[HSE06] wurtzite GaN (P63mc), As on N's site next to P on N's site, charge +1, spin 1/2, about C1 symmetry, nucleus: As with 4 Ga at 2.29 to 2.35 Å, part of the defect and with the most spin (remark: the isotropic part lacks core polarization; in a test radical the isotropic part was over 25% off the all-electron value): principal ⁷⁵As hyperfine value (smallest in size) = -13.7 MHz, principal ⁷⁵As hyperfine value (middle in size) = -17.1 MHz, principal ⁷⁵As hyperfine value (largest in size) = 373 MHz
[r2SCAN+rVV10] polar orthorhombic (Pca21) Hf0.5Zr0.5O2 with Zn on 3.12% of the cation sites and compensating vacancies on 1.56% of the O sites, (111) film at 0% biaxial strain, one quasi-random Zr16Hf15ZnO63 cell, uniform polarization reversal with oxygen crossing the cation planes, through Pbcm: mean travel of the anions relative to the cations = 0.706 Å, effective charge of an anion over its travel = -2.01 e
[r2SCAN+rVV10] Zn/Hf co-substituted wurtzite Al0.75Sc0.25N with cation-site fractions of 8.33% Zn and 8.33% Hf, stress-free, one quasi-random Al28Sc12Hf4Zn4N48 cell, lowest unconstrained path found for polarization reversal in 48 formula units (remark: not checked against measurements): switching barrier = 62.3 meV per formula unit
[HSE06] near-interfacial germanium vacancy in a SiO2/Si0.5Ge0.5 heterostructure ((001) orientation, Si0.5Ge0.5 strained to match Si), 2.0 Å into the Si0.5Ge0.5 from interface 2, at a site bonded to 1 Ge + 3 Si (remark: one site in one model; one charge is only metastable; the defect moves or rebonds away from this site; includes a wider rearrangement of the stack; not converged with the cell's size; this method missed its lab check): transition level above valence band of amorphous SiO2 (+1/0) = 3.68 eV, transition level below conduction band of amorphous SiO2 (+1/0) = 3.80 eV, transition level above valence band of Si0.5Ge0.5 (0/-1) = 1.04 eV, transition level below conduction band of Si0.5Ge0.5 (0/-1) = -0.30 eV, transition level above valence band of amorphous SiO2 (0/-1) = 5.72 eV, transition level below conduction band of amorphous SiO2 (0/-1) = 1.75 eV
[HSE06 ΔSCF on r2SCAN+rVV10 geometries] clean (110) surface of InP, C atom (in C2H6N; bonded to 3 H and N; one of 2 alike) of the adsorbed product of the step Ti(NMe2)4 → Ti(NMe2)3* + NMe2*, coverage 0.68 per nm² (remark: not checked against measurements; the product may have lower forms): core-level C 1s binding-energy shift (relative to C bonded to 3 H and N in gaseous Ti(NMe2)4, a mean over 8 such atoms) = -1.19 eV
[HSE06] ZnO, S dopant on an O site, charge +1, spin 1/2, about C1 symmetry, nucleus: O with 4 Zn at 1.94 to 2.00 Å, 3.27 Å from the atom with the most spin, mean of 2 alike (remark: this charge is never the stable one; not fully relaxed; probably depends on the cell's size; sensitive to the k-mesh): principal ¹⁷O hyperfine value (smallest in size) = 5.71 MHz, principal ¹⁷O hyperfine value (middle in size) = 5.77 MHz, principal ¹⁷O hyperfine value (largest in size) = -36.7 MHz, core-polarization part of the isotropic ¹⁷O hyperfine coupling = 12.5 MHz
[HSE06//r2SCAN+rVV10] H-terminated 4H-SiC(000-1) (one H per top C atom) after adsorption of 6.1 O per nm², reaction O(g) → O(surface), 0.98 nm² cell (remark: r2SCAN+rVV10 missed its lab check on metals; a rebuilt layer, which a real surface needn't reach; on the hexagonally stacked one of this polytype's two terraces; this coverage is unstable against its neighbours, or a lower structure was missed): mean reaction energy (from zero up to this coverage) = -4.96 eV
[r2SCAN+rVV10] HfO2 (polar orthorhombic, No. 29) doped with Al and Ta on 6.25% and 6.25% of the cation sites respectively, (001) film at 0% biaxial strain, one quasi-random Hf28Al2Ta2O64 cell, uniform polarization reversal with oxygen crossing the cation planes, through Pbcm: volume per cation site (at the transition state) = 31.99 Å³, calculated band gap (at the transition state) = 4.21 eV
[RPBE//rev-vdW-DF2] reaction Ni(tmeda)Cl* → NiCl* + tmeda* on Ni(111), tmeda: tetramethylethylenediamine (remark: this method puts whole depositions too far uphill): reaction energy (each species adsorbed separately) = 1.19 eV
[LAK on r2SCAN geometries] amorphous In-Ga-Zn-O (In:Ga:Zn = 5:1:3), O atom (neighbours Zn at 1.93 Å (which has 4 O), Zn at 1.97 Å (4 O), Zn at 1.98 Å (4 O), In at 2.40 Å (5 O); 3.06 Å from the defect) at an O vacancy (charge 0; the missing O was bonded to 3 In and 1 Zn; nearest metals Zn at 1.7 Å, In at 2.0 Å, In at 2.2 Å, In at 2.8 Å and Zn at 3.0 Å) (remark: such values missed their lab check; a learned potential made the glass; it may ionize in a larger cell): quadrupole coupling C_Q of ¹⁷O = 5.02 MHz, field-gradient asymmetry η = 0.51
[PBEsol] hydroxylated m-HfO2(-111) surface (OH coverage: 2.3 nm⁻² terminal, 2.3 nm⁻² bridging), band of the bend of OH bonded to Hf (one mode per cell) at the reacting site before the step O-H* + MoOCl4 → O-MoOCl3* + HCl, 1.3 nm² cell (remark: not checked against measurements; other bonds also changed, which the equation doesn't show; rough, from few k-points): infrared intensity (per cell, summed over both in-plane directions) = 74 km/mol
[HSE06-D3(BJ)//r2SCAN+rVV10] α-cristobalite SiO2(101) surface with 4.9 NH2 groups per nm², etch step (*O)3Si(NH2) + HF(g) → (*O)2SiF(NH2) + *OH (HF breaking the Si-O back bond), 1.63 nm² cell (remark: r2SCAN+rVV10 missed its lab check on barriers; a higher saddle may lie on the way; the saddle covers only a later part of the step; the surface is metastable, as it has a lower form): activation barrier (from the adsorbed state) = 1.52 eV, transition-state energy (relative to the separated reactants) = 0.87 eV
[r2SCAN] diffusion of the Ti vacancy along the Σ17 (410)[001] symmetric tilt grain boundary in rock-salt TiN (remark: not checked against measurements): segregation energy from the same defect in bulk TiN (negative if bound) = -0.60 eV
[PBEsol] polar orthorhombic (Pca21) HfO2 with Ba on 6.25% of the cation sites and compensating vacancies on 3.12% of the O sites, (001) film at -2% biaxial strain, one quasi-random Hf30Ba2O62 cell (remark: not checked against measurements): lattice constant a = 5.168 Å, lattice constant b = 4.916 Å, lattice constant c = 5.171 Å
[r2SCAN+rVV10//rev-vdW-DF2] Rh(CH2CHCH2)3* dissociation to Rh(CH2CHCH2)2(CH2CHCH)* + H* on CO/Rh(111) with 7.6 CO species/nm², 1.57 nm² cell (remark: the same calculation in rev-vdW-DF2 missed its lab check on clean surfaces' barriers; an adsorbed state may be short-lived; the slab's lower magnetic state isn't used): activation barrier from the adsorbed reactant = 0.50 eV
[RPBE] WC-type TaN, V_Ta-mediated Pt_Ta diffusion, path: the lowest for long-range travel within one plane (remark: not checked against measurements): lowest principal value of the saddle's elastic dipole less the ground state's orientation average (positive if it expands the crystal) = 1.0 eV, middle principal value of the saddle's elastic dipole less the ground state's orientation average (positive if it expands the crystal) = 2.8 eV, highest principal value of the saddle's elastic dipole less the ground state's orientation average (positive if it expands the crystal) = 14.2 eV